First-principles data

TaCoNi2 [#119]
functional: SevenNet-l3i5 (machine-learned potential)
Voigt–Reuss–Hill shear modulus: 54.60 GPa
isotropic Young's modulus in the Voigt–Reuss–Hill (VRH) scheme: 150.7 GPa
stiffness matrix element C11: 246.3 GPa
stiffness matrix element C12: 195.3 GPa
stiffness matrix element C13: 182.8 GPa
stiffness matrix element C33: 262.0 GPa

Nb3Cu [P4/nmm], neutral Nb vacancy (next to 5 Cu and 4 Nb), 32-atom cell, Cu-rich
functional: r2SCAN+rVV10
formation energy E_f: 2.88 eV

rutile tin dioxide, Pt incorporated on the Sn sublattice (Pt_Sn), 1 of 8 replaced
functional: LAK
remark: doubtful: it includes the strain energy of another functional's geometry
ΔE_sub: 4.01 eV

In2GaAl3N6 [#6], neutral N vacancy (V_N) (site 2 of 6), simulation box of 24 atoms
functional: r2SCAN+D4
calculated widest DOS gap near the Fermi level E_F: 1.925 eV
calculated gap between the highest occupied and lowest unoccupied levels: 0.000 eV